Simulation summary

At the r2SCAN on r2SCAN+rVV10 geometries level, one H2 molecule in a-In$_{2}$O$_{3}$ (at one cell's bottleneck, in a ring of 4 In and 4 O atoms, centred 1.74 Å from the nearest atom of the undisturbed glass, closest contact H to O 1.67 Å) (remark: not checked against measurements; a learned potential made the glass; bonds of the glass change; for the intact gas, which may also react with the glass) shows an E$_{TS}$ − E$_{gas}$ for permeation (TS: highest point of the easiest path through the glass, gas: free-gas reference state) of 2.15 eV and an energy barrier for diffusion along the easiest path through the glass (highest point minus lowest-energy site) of 2.10 eV. At the rev-vdW-DF2 level, the dissociation of adsorbed Mo(CH$_{2}$CHCHCH$_{2}$)$_{3}$ into adsorbed Mo(CH$_{2}$CHCHCH$_{2}$)$_{2}$(CH$_{2}$CHCHCH) and H on NH-precovered Mo(110) (9.1 NH per nm²) (slab cell with a surface area of 1.75 nm²) (remark: the layer has a lower arrangement that the search missed; the barrier may be too low, as DFT didn't follow the whole path) shows a C-H bond length in the transition state (breaking bond) of 1.61 Å, an abs(ν$_{imag}$) at the TS, rigid slab of 830 cm⁻¹, a total net Bader charge of the adsorbed species in the TS geometry of -1.41 e and a zero-point energy contribution to the forward activation barrier of -0.18 eV. According to HISS, Tc$_{\mathrm{Zr}}$ in monoclinic ZrO$_{2}$ (P2$_{1}$/c) (N↑ − N↓ equivalent to 3 μB at q = 0 and 2 μB at q = -1) (remark: the host also self-traps holes; such values missed their lab check) has a vertical PL energy, valence band hole captured by the defect at q = -1 of 3.41 eV and a Franck-Condon photoionization energy for hole release from charge 0 of 5.27 eV. According to rev-vdW-DF2//r2SCAN+rVV10, the etch reaction 1/2 Cu2O(s) + HCl(g) + NH3(g) → CuCl(NH3)(g) + 0.5 H2O(g) of bulk crystalline Cu$_{2}$O (Pn-3m) (remark: only r2SCAN+rVV10 has a lab check's verdict) has an overall reaction energy per atom removed of -0.34 eV. According to HSE06 on r2SCAN geometries, a Zn atom (bonded to 4 O at 1.90 to 2.06 Å) in amorphous In-Ga-Zn oxide (In:Ga:Zn = 5:1:6) (defect-free, quenched sample 5) (remark: such values missed their lab check; a learned potential made the glass) has a ⁶⁷Zn quadrupole coupling C_Q (eQV_zz/h) of 19.7 MHz. According to DFT-PBEsol, the band of the Mo-O stretch of O bonded to Mo (one mode per cell) at the reacting site after the step MoO2Cl2 → MoO2Cl* + Cl* on clean Pt(111) (1.1 nm² per periodic cell) (remark: such values missed their lab check in r2SCAN+rVV10; the product may have lower forms) has a wave number (harmonic) of 982 cm⁻¹. At the DFT-r2SCAN level, the O$_{\mathrm{i}}$-O$_{\mathrm{i}}$ associate in beta-Si$_{3}$N$_{4}$ (total magnetic moment 0 μB for q = -2 and 1 μB for q = -3, metastable configuration at q = -2) (remark: a lower electronic state was found; one charge is never the lowest (negative U); the pair isn't bound at some charges; such values missed their lab check) shows a structural relaxation energy of the q = -2 state from the atomic positions of the q = -3 state of 1.75 eV, a Huang-Rhys parameter for charge state -2, from the relaxed geometry of charge state -3 of 29, an effective phonon energy ħΩ in charge state -2, along the -2/-3 configuration coordinate of 56 meV and an effective phonon energy ħΩ in charge state -3, along the -2/-3 configuration coordinate of 39 meV. At the PBEsol ΔSCF on r2SCAN+rVV10 geometries level, a Si atom (bonded to O and 3 C) of intact adsorbed SiMe3(OMe) on bare anatase TiO2(101) (coverage 0.86 per nm²) (remark: its lab check passed, but had no case like this) shows a BE(Si 2p3/2) relative to E$_{vac}$ of the surface prior to adsorption (single-line experimental calibration) of 106.63 eV. According to a mean-field microkinetic model on optB88-vdW//rev-vdW-DF2 (worse than guessing on published processes), WOCl$_{4}$ + O$_{2}$ + H$_{2}$ thermal ALD of W on an W(110) substrate, reactants dosed in the order listed (doses: 10 Pa for 2 s then 100 Pa for 10 s then 100 Pa for 10 s, with 5 s purges) (remark: this model missed its lab check; saturation is unsure, as dense layers rebuild the surface; no growth of W, with solid W17O47 favoured; that may be false, as this functional puts deposition too far uphill) has a net number of W atoms deposited per unit area per cycle at 100 °C of 0.00 atoms/nm², a net number of W atoms deposited per unit area per cycle at 200 °C of 0.00 atoms/nm², a net number of W atoms deposited per unit area per cycle at 300 °C of 0.00 atoms/nm² and a net number of W atoms deposited per unit area per cycle at 400 °C of 0.00 atoms/nm². At the G0W0@ωB97X-D3(BJ)//ωB97X-D3(BJ) level, gaseous ScCl3(py) (name: trichloro(pyridine)scandium) (remark: not checked against measurements) shows a binding energy of the occupied level numbered 1 from the HOMO, degenerate sets counted once of 10.9 eV, a binding energy of the occupied level numbered 2 from the HOMO, degenerate sets counted once of 11.1 eV, a binding energy of the occupied level numbered 3 from the HOMO, degenerate sets counted once of 11.3 eV, a binding energy of the occupied level numbered 4 from the HOMO, degenerate sets counted once of 11.5 eV, a binding energy of the occupied level numbered 5 from the HOMO, degenerate sets counted once of 11.9 eV and a binding energy of the occupied level numbered 6 from the HOMO, degenerate sets counted once of 12.0 eV. At the HSE06 on r2SCAN geometries level, an O atom (bonded to 2 Ga and 1 Zn; 3.20 Å from the defect) (the higher in coupling of 2 such) at an O vacancy (charge 0; the missing O was bonded to 2 Ga and 1 Zn; nearest metals Zn at 1.6 Å, Ga at 1.7 Å, Ga at 1.7 Å, Ga at 3.2 Å and Ga at 3.7 Å) in amorphous Ga-Zn oxide (Ga:Zn = 5:1) (remark: such values missed their lab check; a learned potential made the glass) shows a ¹⁷O NMR quadrupolar coupling parameter C_Q of 5.21 MHz. According to DFT-r2SCAN, an O atom (bonded to 1 In, 1 Ga and 1 Zn; 2.93 Å from the defect) at interstitial H (charge +1; as a hydroxyl; nearest metals Zn at 2.4 Å, In at 2.6 Å, Zn at 2.8 Å, Ga at 3.2 Å and Ga at 3.4 Å) in amorphous oxide with a metal composition of In:Ga:Zn = 3:2:1 (remark: such values missed their lab check; a learned potential made the glass) has a ¹⁷O NMR quadrupolar coupling parameter C_Q of 5.12 MHz and an asymmetry parameter η of the electric field gradient tensor of 0.78.